{"formula": "N₂O(ads) → NO(ads) + N(ads) on Mo(110) at a Cl precoverage of 8.9 nm⁻²", "case": "periodic surface cell of 1.12 square nanometres", "xc": "RPBE//rev-vdW-DF2", "remark": "the layer rearranges into a higher form than its reference, and a lower one may exist; an adsorbed state may be short-lived; the reactant is unbound in this method, so this means little", "activation barrier from the adsorbed reactant [eV]": 0.39}
{"formula": "CoCp2 adsorbed on bare In0.5Ga0.5As(110)", "case": "molecularly adsorbed at 0.69 per nm²", "xc": "HSE06-D3//r²SCAN+rVV10", "remark": "the same calculation in r2SCAN+rVV10 missed its lab check; the alloy is an ordered stand-in", "adsorption energy (negative if bound) [eV]": -1.07}
{"formula": "Ta4N3", "sg": "I4/mmm", "case": "Pd on N's site, vacancy-ordered rock-salt structure, the lowest of the inequivalent sites", "xc": "r2SCAN meta-GGA", "Bader charge of Pd [e]": -1.47, "magnetic moment of Pd [μB]": 0, "relaxation volume [Å³]": 15.6, "shortest Pd-Ta distance [Å]": 2.42, "shortest Pd-N distance [Å]": 3.10}
{"formula": "a-In-Zn-O (cation ratio In:Zn = 1:2)", "case": "Zn atom (bonded to 4 O at 1.94 to 2.04 Å), non-defective cell, melt-quench realization 3", "xc": "HSE06 on r²SCAN geometries", "remark": "such values missed their lab check; a learned potential made the glass", "quadrupole coupling C_Q of ⁶⁷Zn [MHz]": 35.3}
{"formula": "diamond cubic Si", "sg": "Fd-3m", "case": "Te on Si's site next to interstitial H, in its lowest form at each charge", "xc": "r2SCAN meta-GGA", "relaxation volume (charge +1, Fermi level at the valence band top) [Å³]": 16.5, "relaxation volume (charge +1, Fermi level at the conduction band bottom) [Å³]": 13.6, "slope of the formation energy with tensile biaxial strain in the (001) plane (charge +1, Fermi level at the valence band top) [meV/%]": -126, "slope of the formation energy with tensile strain under uniaxial stress along [110] (charge +1, Fermi level at the valence band top, minimum over orientations) [meV/%]": -71, "slope of the formation energy with tensile strain under uniaxial stress along [110] (charge +1, Fermi level at the valence band top, maximum over orientations) [meV/%]": -47}
{"formula": "pristine (0001) facet of β-phase Si₃N₄", "case": "B atom (in BF2; bonded to 2 F, and to N of the surface) of reacted BF3 (split into BF2 (on N and Si) and F (on Si)), coverage = 0.67/nm2", "xc": "PBEsol ΔSCF on r²SCAN+rVV10 geometries", "remark": "not checked against measurements; the surface is metastable, as it has a lower form; other products may be lower; less sure, as electrons probably drifted into a level that the hole pulls down", "core-level B 1s binding-energy shift (relative to B bonded to 3 F in gaseous BF3) [eV]": -2.71}
{"formula": "isolated Au(ads) on biaxially strained Cu(110) (ε = −1.5%, compressive)", "xc": "transition-state theory on RPBE with r²SCAN+rVV10's prefactor", "remark": "not checked against measurements", "rate per path of hopping in the easiest direction (25 °C) [s⁻¹]": 2.1e+06, "rate per path of hopping in the easiest direction (100 °C) [s⁻¹]": 3.2e+07, "rate per path of hopping in the easiest direction (250 °C) [s⁻¹]": 7e+08, "rate per path of hopping in the easiest direction (400 °C) [s⁻¹]": 3.9e+09}
{"formula": "V", "sg": "Im-3m", "case": "one chlorine atom captured by a single vacancy, exposed to Cl₂ gas at 1 bar, equilibrium vacancy population, compound formation suppressed", "xc": "r²SCAN+rVV10 on rescaled r²SCAN geometries", "remark": "not checked against measurements; run without spin, though r2SCAN would give the crystal moments", "log10 of the solubility in Cl atoms per host atom (100 °C)": -14.2, "log10 of the solubility in Cl atoms per host atom (400 °C)": -9.3, "log10 of the solubility in Cl atoms per host atom (800 °C)": -6.9}